First-principles data

We ran rev-vdW-DF2//r²SCAN+rVV10 on the reaction HBr(g) → HBr(surface, split or whole) on initially bare GaN(10-10), after adsorbing 4.1 HBr per nm² (0.99 nm² cell) (remark: not checked against measurements) and found that its average reaction energy from zero to this coverage is -3.10 eV and its mean energy of reaction for raising the coverage from 3.0 per nm² to this value is -3.18 eV.

When the reaction HBr(g) → Br(surface) + 1/2 H2(g) on initially clean Mo(100) after adsorption of 15.2 Br atoms per nm² (0.79 nm² cell) is calculated with RPBE//r²SCAN+rVV10 (remark: r2SCAN+rVV10 missed its lab check; a rebuilt layer, which a real surface needn't reach; its electronic state is in doubt; r2SCAN+rVV10's magnetism here may be an artefact), the average reaction energy from zero to this coverage is -0.82 eV.